DFT results

According to r²SCAN, TlCuFe2Se2S2 (P2) has a shear elastic modulus of 12 GPa and a Young modulus of 30 GPa.
According to r²SCAN, LuScOsAu (P4/nmm) has a shear elastic modulus of 45.2 GPa and a Young modulus of 122 GPa.
According to r²SCAN, Ti8Cr4InSn3 (P-43m) has a shear elastic modulus of 54 GPa and a Young modulus of 139 GPa.
According to r²SCAN, praseodymium(III) hydride (PrH3) (Pmmn) has a shear elastic modulus of 50 GPa and a Young modulus of 123 GPa.
At the r²SCAN level, Y2CoNi9 (Immm) shows a shear elastic modulus of 74 GPa and a Young modulus of 193 GPa.
At the r²SCAN level, ScInS2 (P6_3/mmc) shows a shear elastic modulus of 31 GPa and a Young modulus of 77 GPa.
According to r2SCAN+rVV10, Li2BeGeO4 (Pc) has a shear elastic modulus of 68 GPa and a Young modulus of 170 GPa.
According to r2SCAN+U, Fe2AlCrO6 (Pna2_1) has a shear elastic modulus of 87 GPa and a Young modulus of 227 GPa.